orthorhombic ZrFeGe3 (Pbcm, No. 57) by r²SCAN → electron occupation of the 4p subshell per germanium atom 2.8, occupied Ge 4p band center relative to the Fermi level -3.32 eV
orthorhombic La4Cu3Ag (Pmm2, No. 25) by r²SCAN → electron occupation of the 4d subshell per silver atom 9.7, occupied Ag 4d band center relative to the Fermi level -5.47 eV
orthorhombic KGa(SeO3)2 (Pnma, No. 62) by r²SCAN → electron occupation of the 3p subshell per potassium atom 6.0, VBM-referenced center of mass of the occupied K 3p partial DOS -11.11 eV, electron occupation of the 4s subshell per gallium atom 0.5, VBM-referenced center of mass of the occupied Ga 4s partial DOS -6.60 eV, electron occupation of the 4p subshell per gallium atom 0.8, VBM-referenced center of mass of the occupied Ga 4p partial DOS -4.70 eV
monoclinic Tl3USe4 (P2/c, No. 13) by r2SCAN+rVV10 → electron occupation of the 6s subshell per thallium atom 1.9, VBM-referenced center of mass of the occupied Tl 6s partial DOS -4.30 eV, electron occupation of the 6p subshell per thallium atom 1.0, electron occupation of the 6d subshell per uranium atom 2.6, electron occupation of the 5f subshell per uranium atom 2.8, VBM-referenced center of mass of the occupied U 5f partial DOS -0.92 eV
Y3Ga5Al6 (Pmmn) by r²SCAN → electron occupation of the 3p subshell per aluminum atom 2.0, occupied Al 3p band center relative to the Fermi level -4.26 eV
tetragonal Sc2WCo5B2 (P4/mbm, No. 127) by r²SCAN → electron occupation of the 3d subshell per scandium atom 1.9, occupied Sc 3d band center relative to the Fermi level -2.52 eV, electron occupation of the 5d subshell per tungsten atom 5.0, occupied W 5d band center relative to the Fermi level -3.02 eV, electron occupation of the 3d subshell per cobalt atom 7.8, occupied Co 3d band center relative to the Fermi level -2.31 eV
trigonal GdHBrCl (P-3m1, No. 164) by r2SCAN+rVV10 → electron occupation of the 5d subshell per gadolinium atom 1.9, electron occupation of the 4f subshell per gadolinium atom 7.1, VBM-referenced center of mass of the occupied Gd 4f partial DOS -3.56 eV, electron occupation of the 1s subshell per hydrogen atom 1.2, VBM-referenced center of mass of the occupied H 1s partial DOS -1.97 eV, electron occupation of the 4p subshell per bromine atom 5.3
cubic ScZrW4 (F-43m, No. 216) by r²SCAN → electron occupation of the 3d subshell per scandium atom 1.7, occupied Sc 3d band center relative to the Fermi level -1.27 eV, electron occupation of the 4d subshell per zirconium atom 3.0, occupied Zr 4d band center relative to the Fermi level -1.41 eV, electron occupation of the 5d subshell per tungsten atom 5.0, occupied W 5d band center relative to the Fermi level -2.09 eV
rhombohedral Ca2LaIr9 (R-3m, No. 166) by r²SCAN → electron occupation of the 5d subshell per lanthanum atom 2.3, occupied La 5d band center relative to the Fermi level -3.06 eV, electron occupation of the 4f subshell per lanthanum atom 0.2, occupied La 4f band center relative to the Fermi level -1.93 eV, electron occupation of the 5d subshell per iridium atom 8.0, occupied Ir 5d band center relative to the Fermi level -2.92 eV
tetragonal Hf2Co5AlB2 (P4/mbm, No. 127) by r²SCAN → electron occupation of the 5d subshell per hafnium atom 3.1, occupied Hf 5d band center relative to the Fermi level -3.38 eV, electron occupation of the 3d subshell per cobalt atom 7.9, occupied Co 3d band center relative to the Fermi level -2.40 eV, electron occupation of the 3p subshell per aluminum atom 2.5, occupied Al 3p band center relative to the Fermi level -3.72 eV
cubic ScRhIrZn (F-43m, No. 216) by r²SCAN → electron occupation of the 3d subshell per scandium atom 1.9, occupied Sc 3d band center relative to the Fermi level -2.53 eV, electron occupation of the 4d subshell per rhodium atom 8.5, occupied Rh 4d band center relative to the Fermi level -2.17 eV, electron occupation of the 5d subshell per iridium atom 8.3, occupied Ir 5d band center relative to the Fermi level -2.26 eV
triclinic Li2USnCl8 (P-1, No. 2) by r2SCAN+U → electron occupation of the 6d subshell per uranium atom 2.1, electron occupation of the 5f subshell per uranium atom 2.7, VBM-referenced center of mass of the occupied U 5f partial DOS -1.02 eV, electron occupation of the 5s subshell per tin atom 2.0, VBM-referenced center of mass of the occupied Sn 5s partial DOS -4.47 eV, electron occupation of the 5p subshell per tin atom 1.2